Simulation summary

## Ta$_{2}$PuO$_{7}$ [C2/m]
r2SCAN+U results
average Bader volume of Pu: 15.4 Å^3
average Bader volume of Ta: 9.0 Å^3
average Bader volume of O: 12.5 Å^3